AuTe2Br in Cmcm, orthorhombic by r2SCAN+rVV10 => net magnetic moment μ 0.00 μ_B/atom
TiVH3 in Pmm2 by r²SCAN => net magnetic moment μ 0.00 μ_B/atom
La4Bi2O6(SO4)Se2 in P1, triclinic by r²SCAN => net magnetic moment μ 0.00 μ_B/atom
SnClF in Pnma, orthorhombic by optB86b-vdW => net magnetic moment μ 0.00 μ_B/atom
KH2SI in Pmma, orthorhombic by rev-vdW-DF2 => net magnetic moment μ 0.00 μ_B/atom
SrHF in F-43m, cubic by optB86b-vdW => net magnetic moment μ 0.00 μ_B/atom
KCd4As3 in R-3m, rhombohedral by r2SCAN+rVV10 => net magnetic moment μ 0.00 μ_B/atom
Pb2SnBrF5 in Cm by r2SCAN+rVV10 => net magnetic moment μ 0.00 μ_B/atom